{"compound": "H interstitial defect in a low-density amorphous InGaZnO4 network (5.53 g cm⁻³)", "system": "realization no. 8 of the 168-atom cell", "method": "r2SCAN + transition-state theory", "remark": "a learned potential made the glass; the activation energy is too high, to judge by measurements", "log10 of the defect's diffusivity in cm²/s (charge +1, at 100 °C)": -18.9, "log10 of the defect's diffusivity in cm²/s (charge +1, at 200 °C)": -15.1, "log10 of the defect's diffusivity in cm²/s (charge +1, at 300 °C)": -12.7, "log10 of the defect's diffusivity in cm²/s (charge +1, at 400 °C)": -10.9}
{"compound": "clean copper (111) surface", "system": "butylsilane adsorbed, 0.88 nm² surface unit cell", "method": "transition-state theory on rev-vdW-DF2//r2SCAN+rVV10", "remark": "this method missed its lab check on desorption", "Arrhenius activation energy of molecular desorption (250 °C) [eV]": 0.53, "log10 of the rate constant of molecular desorption in s⁻¹ (150 °C)": 11.6, "log10 of the rate constant of molecular desorption in s⁻¹ (250 °C)": 12.9}
{"compound": "a-InGaZnO (In:Ga:Zn = 2:1:1)", "system": "O atom (bonded to 2 Ga and 2 Zn; 2.92 Å from the defect) at an O vacancy holding one H (charge -1; as H on metal; the missing O was bonded to 2 Ga and 1 Zn; nearest metals Ga at 1.7 Å, Ga at 1.9 Å, Zn at 2.4 Å, Ga at 2.6 Å and Ga at 3.7 Å)", "method": "DFT-r2SCAN", "remark": "such values missed their lab check; a learned potential made the glass; the structure isn't a minimum in HSE06; metals trap two of the electrons, and in HSE06 such forms are almost never as stable as charge +1", "quadrupole coupling C_Q of ¹⁷O [MHz]": -3.47, "field-gradient asymmetry η": 0.63}
{"compound": "gas-phase dissociative electron attachment e⁻ + ZnMe(StBu) → ZnMe⁻ + StBu", "method": "ωB97M-V//ωB97X-D3(BJ)", "remark": "not checked against measurements", "thermochemical threshold energy at 0 K [eV]": 2.69}
{"compound": "bare, unpassivated (0001) surface of the α polymorph of Al2O3", "system": "Si atom (bonded to 4 F, and to O of the surface) of intact adsorbed SiF4, adsorbate coverage of 0.73 per nm²", "method": "r2SCAN ΔSCF on r2SCAN+rVV10 geometries", "remark": "not checked against measurements; partly dissociated, with a bond stretched by over 18%; a bond of the surface opens", "core-level Si 2p3/2 binding-energy shift (relative to Si bonded to 4 F in gaseous SiF4) [eV]": -1.92, "initial-state part of the Si 2p3/2 shift (relative to Si bonded to 4 F in gaseous SiF4) [eV]": -0.22, "final-state (screening) part of the Si 2p3/2 shift (relative to Si bonded to 4 F in gaseous SiF4) [eV]": -1.70}
{"compound": "Al at the grain boundary of a Σ3 (112)[1-10] symmetric tilt bicrystal of fcc Rh", "system": "solute in place of Rh, solute density per area 5.65 nm⁻²", "method": "r2SCAN + Landauer transport", "remark": "this method missed its lab check on pure metals' clean boundaries; may not be converged", "specific resistance added to the clean boundary's [fΩ m²]": 0.218, "specific resistance [fΩ m²]": 0.585, "mean electron reflection probability [%]": 57.5, "Landauer conductance per area [×10¹⁵ S/m²]": 0.9830}
{"compound": "Mg_Mo defect 1.1 Å beneath the Si-terminated surface of tetragonal MoSi2(112)", "system": "Mg moves off-site on relaxation", "method": "BEEF-vdW on rescaled rev-vdW-DF2 geometries", "remark": "the same calculation in rev-vdW-DF2 missed its lab check on pure metals", "substitution energy (Mg taken from solid Mg, Mo returned to solid Mo) [eV]": 2.47, "segregation energy (from the like site 5.0 Å deep, negative if this site is favored) [eV]": -0.55}
{"compound": "Al-doped SiGe (F-43m, 7.3×10²⁰ cm⁻³, 3.12% of Si sites substituted)", "system": "neutral dopants arranged periodically in an ordered alloy, fixed undoped r2SCAN cell, without spin-orbit interaction", "method": "HSE06 on r2SCAN geometries", "remark": "not checked against measurements", "number of free holes per dopant": 1, "calculated band gap of the undoped host [eV]": 1.091}
{"compound": "C", "space_group": "Fd-3m", "system": "Li on C's site, charge +1, 2 unpaired electrons, Li relaxed off the site", "method": "DFT-PBEsol", "remark": "from a small supercell, whose images affect the defect strongly; rough, as a distortion around the defect is nearly unstable", "on-site force constant of Li (softest direction) [eV/Å²]": 2.5, "on-site force constant of Li (intermediate direction) [eV/Å²]": 19.3, "on-site force constant of Li (stiffest direction) [eV/Å²]": 19.6}
{"compound": "Si-containing Σ = 17 (530)[001] symmetrical tilt boundary in BCC Mo", "system": "boundary loaded with 1.15 solute atoms per nm²", "method": "DFT-r2SCAN", "remark": "this method missed its lab check", "segregation energy from its most stable site in bulk Mo (negative if bound) (most stable site) [eV]": -0.64}
{"compound": "a-In2O3 containing one V_O", "system": "180-atom supercell, sample 6, E_F at the CBM, referenced to ½O2", "method": "HSE06 (relaxed in HSE06)", "remark": "a learned potential made the glass; not checked against measurements; corrected for the glass's own relaxation", "formation energy at the most stable site (charge +2) [eV]": 1.27}
{"compound": "SiO2", "space_group": "P3121", "system": "α-quartz structure, in biaxial tension in (10-10), equal strains in the plane, free along its normal", "method": "DFT-r2SCAN", "strain normal to the plane (at 6.2% biaxial strain) [%]": -0.8, "strain normal to the plane (at 6.5% biaxial strain) [%]": -1.1, "strain normal to the plane (at 7% biaxial strain) [%]": -1.6, "strain normal to the plane (at 8% biaxial strain) [%]": -2.6, "strain normal to the plane (at 10% biaxial strain) [%]": -4.6, "strain normal to the plane (at 12% biaxial strain) [%]": -6.7}
{"compound": "adsorbed cyclo[CH(CH2CH3)CH2CH2CH2CH2] on the Si-terminated IrSi(011) surface (axes b < a < c)", "method": "r2SCAN+rVV10//rev-vdW-DF2", "remark": "the same calculation in rev-vdW-DF2 missed its lab check", "adsorption energy (negative if bound) [eV]": -0.76, "formation energy (against CH4(g) and H2(g)) [eV]": 4.51}
{"compound": "reaction SiH(OH)(CH3)(SiH3) + H2O → Si(OH)2(CH3)(SiH3) + H2 in aqueous solution", "system": "un-ionized molecules at 1 M in pure water, without explicit solvation", "method": "LC-ωPBE-D3(BJ)/SMD//B3LYP-D4", "remark": "checked against only a few measurements", "Gibbs energy of reaction at 25 °C [kJ/mol]": -79.8}
{"compound": "bare Au(111) substrate", "system": "ordered monolayer of the thiol C18H38S (R-SH → RS* + ½ H2, R = octadecyl), 3.92 molecules/nm², 2 per cell", "method": "r2SCAN+rVV10 on rev-vdW-DF2 geometries", "remark": "not checked against measurements; without the herringbone reconstruction", "work function of the uncoated surface [eV]": 5.30}
{"compound": "polar Pca2₁ phase of ZrO2 with 6.25 cat.% In and 6.25 cat.% Nb", "system": "stress-free, one Zr28In2Nb2O64 SQS, monodomain, 1 = long axis, 3 = polarization direction with fluorite as the nonpolar reference", "method": "DFT-HSE06", "remark": "not checked against measurements", "piezoelectric constant d33 [pm/V]": -1.7, "piezoelectric constant d31 [pm/V]": -7.2, "piezoelectric constant d32 [pm/V]": -2.2, "piezoelectric constant d15 [pm/V]": -5.2, "piezoelectric constant d24 [pm/V]": 7.7, "piezoelectric constant d33,f of a clamped film (along c) [pm/V]": -4.01}
{"compound": "amorphous-phase Si2N2O", "system": "one H2 molecule, at the migration bottleneck of one glass model, inside a ring with 7 Si, 5 N and 2 O members, centred 1.96 Å from the nearest atom before gas insertion, tightest contact 1.99 Å from guest H to host O", "method": "PBE0-D3(BJ) on r2SCAN+rVV10 geometries", "remark": "not checked against measurements; a learned potential made the glass", "barrier to permeation (highest point of the easiest path through the glass, relative to the free gas) [eV]": 1.06, "barrier to diffusion (highest point of the easiest path through the glass, relative to the lowest site) [eV]": 1.08}
{"compound": "clean Cu2O(111) with adsorbed CH4", "system": "associative (non-dissociative) adsorption at 0.81 nm⁻²", "method": "r2SCAN+rVV10", "remark": "distant slab atoms move, so it may depend on the cell's size; the surface is metastable, as it has a lower form", "shortest bond from adsorbate C to surface Cu [Å]": 2.26, "shortest bond from adsorbate H to surface Cu [Å]": 1.87, "largest change in C-H bond length on adsorption [Å]": 0.026}
{"compound": "CH3NCH2 adsorbed on Mo/N-terminated β-Mo2N(001)", "method": "r2SCAN+rVV10//rev-vdW-DF2", "remark": "the same calculation in rev-vdW-DF2 missed its lab check", "adsorption energy (negative if bound) [eV]": -2.68, "formation energy (against CH4(g), NH3(g) and H2(g)) [eV]": 0.81}
{"compound": "monoclinic HfO2", "space_group": "P21/c", "system": "Ti_Hf-V_O associate, charge -2, spin 1, on the O site with 4 Hf at a mean 2.20 Å, about C1 symmetry, nucleus: Hf with 6 O at 2.05 to 2.26 Å, 3.25 Å from the atom with the most spin", "method": "DD-PBE0 on HSE06 geometries", "remark": "hardly checked against measurements for such a metal; the isotropic part lacks core polarization", "isotropic ¹⁷⁷Hf hyperfine coupling a [MHz]": -8.19, "axial ¹⁷⁷Hf hyperfine coupling b (A∥ = a + 2b) [MHz]": 0.91}
{"compound": "gas-phase reaction [Sr(OH)2]2 → 2 Sr(OH)2", "method": "a collision-limit estimate on ωB97M(2)//PBE0-D3(BJ)", "remark": "not checked against measurements", "log10 of an upper bound on the high-pressure rate constant in s⁻¹ (200 °C)": -10.6, "log10 of an upper bound on the high-pressure rate constant in s⁻¹ (300 °C)": -5.8, "log10 of an upper bound on the high-pressure rate constant in s⁻¹ (400 °C)": -2.4}
{"compound": "C16 CuAl2", "system": "monocrystalline, zero surface specularity, mean over crystallographic orientations", "method": "PBEsol + a Boltzmann size-effect model", "remark": "not checked against measurements; its bulk resistivity comes from a calculation that missed its lab check", "square-wire resistivity at 295 K (5 nm wide) [μΩ cm]": 20.1, "square-wire resistivity at 295 K (10 nm wide) [μΩ cm]": 12.6, "square-wire resistivity at 295 K (20 nm wide) [μΩ cm]": 8.71, "square-wire resistivity at 295 K (50 nm wide) [μΩ cm]": 6.40}
{"compound": "a-Ga-Zn-O (cation ratio Ga:Zn = 5:1)", "system": "O atom (bonded to 3 Ga; 2.60 Å from the defect) at an O vacancy holding one H (charge -1; as H on metal; the missing O was bonded to 2 Ga and 2 Zn; nearest metals Ga at 1.4 Å, Ga at 1.7 Å, Ga at 2.1 Å, Ga at 3.0 Å and Ga at 3.6 Å)", "method": "DFT-r2SCAN", "remark": "not checked against measurements; a learned potential made the glass; metals trap two of the electrons, and in HSE06 such forms are almost never as stable as charge +1; without the cell's charged background, about 0.2 eV higher per unit of positive charge; with the core hole its sign may differ", "initial-state O 1s binding-energy shift (relative to its element's mean in the defect-free film) [eV]": -0.25, "initial-state O 1s binding-energy shift (relative to the same atom without the defect) [eV]": -0.04}
{"compound": "amorphous-phase AlN", "system": "one H2 molecule, most stable location in one simulation box, center-to-nearest-atom distance in undisturbed glass: 2.25 Å, shortest contact: H···N 2.01 Å", "method": "r2SCAN on r2SCAN+rVV10 geometries", "remark": "not checked against measurements; a learned potential made the glass; for the intact gas, which may also react with the glass", "solution energy (from the free gas, negative if bound) [eV]": 0.69}